r²SCAN predicts that K2BiSbS2Te2 (space group Pm) (1 + 1 superlattice) has a mean electron mass of 0.21 electron masses.

r2SCAN+D3(BJ) predicts that SnAlBaH (space group P3m1, No. 156) has a mean electron mass of 0.36 electron masses.

TM gives ZnMnSr2O2S2 (space group P3m1, No. 156) (remark: doubtful) a mean electron mass of 0.25 electron masses.

SCAN gives Y2CSe (space group R3m, No. 160) a mean electron mass of 0.29 electron masses.